First-principles data

SrP3 (C2/m), (100) surface, ending in P over 2 P / DFT-r2SCAN / perpendicular relaxation of the outermost phosphorus atoms away from the slab's central plane -0.29 angstrom
SrNi2As2 (I4/mmm), (103) surface, ending in Ni over As / DFT-r2SCAN / perpendicular relaxation of the outermost nickel atoms away from the slab's central plane -0.53 angstrom